Crystal & System & Method & Remark & Reaction enthalpy at 298 K [eV] \\
\hline
the reaction MoO2(acac)2(g) + 2 SiH4(g) → Mo(s) + 2 Hacac(g) + 2 SiO(g) + 3 H2(g) & Hacac: acetylacetone (enol), acac: acetylacetonate & ωB97M-V with measured sublimation enthalpies & this method missed its lab check & 1.51 \\
reaction Rh(MeCp)(chd)(g) + 6 N2H4(g) → Rh(s) + 12 HCN(g) + 27/2 H2(g) & chd: 1,3-cyclohexadiene & ωB97M-V with measured sublimation enthalpies & this method missed its lab check & 9.60 \\
overall reaction RuO4(g) + (4/5) Si2H6(g) → Ru(s) + (8/5) SiO(g) + (12/5) H2O(g) & - & ωB97M-V with measured sublimation enthalpies & this method missed its lab check & -7.86 \\
reaction IrH(PF3)4(g) + 23/2 H2O(g) → Ir(s) + 23/4 O2(g) + 4 PH3(g) + 12 HF(g) & - & ωB97M(2) with measured sublimation enthalpies & the same calculation in ωB97M-V missed its lab check & 37.03 \\
reaction 13 Al(CH3CH(CH2)CH3)3(g) + 3 TiCl4(g) → Ti3Al(s) + 12 Al(CH3CH(CH2)CH3)2Cl(g) + 15/2 CH3CH(CH3)CH3(g) + 15/2 CH3C(CH2)CH3(g) & - & ωB97M-V with measured sublimation enthalpies and rev-vdW-DF2's formation energy of the solid & this method missed its lab check & -4.10 \\
reaction NiCp(NO)(g) + 2 SiH3CH3(g) → NiSi2(s) + CpH(g) + HCHO(g) + 3/2 H2(g) + CH3(g) + NH3(g) & - & ωB97M(2) with measured sublimation enthalpies and rev-vdW-DF2's formation energy of the solid & the same calculation in ωB97M-V missed its lab check & 0.05 \\
reaction Mo(N(CH3)2)4(g) + 2 SiH4(g) → MoSi2(s) + 4 CH3NCH2(g) + 6 H2(g) & - & ωB97M(2) with measured sublimation enthalpies and rev-vdW-DF2's formation energy of the solid & the same calculation in ωB97M-V missed its lab check & 0.54 \\
reaction TiBr4(g) + 3 Al(CH3)3(g) → Al3Ti(s) + 5/2 C2H6(g) + 4 CH3Br(g) & - & ωB97M(2) with measured sublimation enthalpies and rev-vdW-DF2's formation energy of the solid & the same calculation in ωB97M-V missed its lab check & 2.51 \\